crystal; method; interlayer binding energy [meV Å⁻²]; van der Waals gap [Å]; dipole-induced potential step at the interface [eV]
InOBr on arsenene; r2SCAN+rVV10; 10.1; 3.56; -0.00124
vertical WTeS/WTe2 heterostructure of monolayers; r2SCAN+rVV10; 17.9; 3.62; 0.137
vertical MoSTe/SbI3 heterostructure of monolayers; r2SCAN+rVV10; 12.9; 3.87; -0.0116
vertical HfSe2/MoxW1−xSe2 (x = 0.5) heterostructure of monolayers; r2SCAN+rVV10; 15.7; 3.48; 0.0556